{"formula": "HfO2-covered Si(001)", "case": "model's 3 Hf atoms bonded to five O in the amorphous HfO2 in a stack", "xc": "PBEsol on HSE06 geometries", "remark": "atoms' shifts narrowly missed their lab check; one small model of the interface; the frozen core made Hf's shifts 21% too large in test molecules", "average initial-state binding-energy shift ΔE_B of the Hf 4f level from its mean in the interior of the amorphous HfO2 [eV]": 0.07, "minimum Hf 4f binding-energy shift in the initial-state approximation, referenced to the mean line inside the amorphous HfO2 layer [eV]": -0.48, "highest Hf 4f core-level BE shift excluding final-state effects, referenced to the mean line inside the amorphous HfO2 [eV]": 0.37}